DFT results

TASK predicts that monoclinic TiNaSe4 in P21/c, #14 (+3% biaxial (010) strain at constant perpendicular cell length) has a calculated smallest direct gap of 1.551 eV.